| crystal | case | method | remark | most stable charge state [e] |
|---|---|---|---|---|
| extra Ti atom in OSG (SiCOH) with a methyl group on every Si | Fermi energy at midgap | r2SCAN meta-GGA | not checked against measurements; the glass is a bond-switching model; a higher charge may be more stable; no lower charge was tried | 1 |